Within r²SCAN, NaCl-type dysprosium phosphide (remark: 4f moments left out) is found to have a magnetic moment of 0.00 μB/atom. double perovskite barium magnesium tungstate was studied in AFQMC on cohesion (with the RPA's size correction), where its cohesive energy by AFQMC equals 6.084 eV per atom and its share of the cohesive energy that comes from correlation equals 41 %. CdIn2SiAs4 in I-4, tetragonal was studied in r²SCAN, where its volume equals 26.2 Å³/atom. Within r²SCAN+rVV10, the silver cadmium indium sulfide AgCdInS3 in Cm, monoclinic is found to have a shear modulus of 14 GPa and a Young's modulus of 38 GPa. Within r²SCAN, the indium gallium oxide In2Ga4O9 in P-3c1, trigonal is found to have a density of 6.80 g/cm³, an energy above competing phases of 51 meV/atom and a cohesive energy of 4.74 eV/atom. Within G0W0@r²SCAN, before the exciton, GeSeS in I212121 is found to have a theoretical band gap by G0W0, before the exciton of 3.35 eV. the Mg-Zr-Fe compound MgZr3Fe8 in R3m, rhombohedral was studied in r²SCAN, where its volume equals 14.6 Å³/atom. the cesium lithium magnesium sulfide CsLiMgS2 in I-4m2, tetragonal was studied in AFQMC on cohesion (with the RPA's size correction), where its cohesive energy by AFQMC equals 3.638 eV per atom and its share of the cohesive energy that comes from correlation equals 31 %. A (114) slab of cadmium manganite (CdMn2O4) in I41/amd, tetragonal was studied in r²SCAN, where its surface energy equals 1.11 J/m2. Within r²SCAN, hcp iron is found to have a tensile strain at the peak stress of 24 % and an ideal tensile strength along c of 34.7 GPa. A-type yttria was studied in evGW0, where its theoretical band gap equals 6.57 eV. As measured, Y2O3 (Ia-3) has a band gap of 5.5 eV. the Zr-Bi compound Zr5Bi in R32, rhombohedral was studied in the RPA on formation and cohesion (on r²SCAN's orbitals) (remark: from hcp Zr), where its formation energy by the RPA equals -0.142 eV per atom. Within r²SCAN, the titanium molybdenum germanide Ti2MoGe2 in P4/mbm, tetragonal is found to have a shear modulus of 87 GPa and a Young's modulus of 223 GPa. Within r²SCAN, the Zr-Au-In compound ZrAuIn in F-43m, cubic is found to have a density of 9.90 g/cm³, an energy above competing phases of -73 meV/atom and a cohesive energy of 4.44 eV/atom. Zr6PtSb2 in P-62m was studied in r²SCAN, where its bulk modulus equals 125 GPa. olivine-type cadmium orthogermanate in Pnma, orthorhombic was studied in r²SCAN+rVV10, where its formation energy equals -1.61 eV/atom. Ca2AsI in R-3m was studied in r²SCAN, where its bulk modulus equals 34 GPa. Within derived from the RPA on the spins' coupling (on r²SCAN+U's orbitals), tetravanadium heptoxide (V4O7) in P-1, triclinic (remark: too small to rank the orders) is found to have a lead of the best antiparallel order over parallel spins by the RPA of -3 meV per magnetic atom. Within r²SCAN, MnVTe3 in P21/m is found to have a formation energy of -0.52 eV/atom. Within HSE06, LuAs3O9 in Cc, monoclinic is found to have a theoretical band gap of 5.33 eV. InAsS3 in Cmc21 was studied in HSE06, where its theoretical band gap equals 1.52 eV. Within r²SCAN, tetragonal Ruddlesden-Popper Sr3Hf2O7 in I4/mmm is found to have a formation energy of -3.51 eV/atom. the Cu-Ga-Sn compound Cu4GaSn in P-6m2, hexagonal was studied in r²SCAN, where its formation energy equals 0.10 eV/atom. the mercury zinc sulfide Hg3ZnS4 in P-43m, cubic was studied in HSE06, where its theoretical band gap equals 1.04 eV.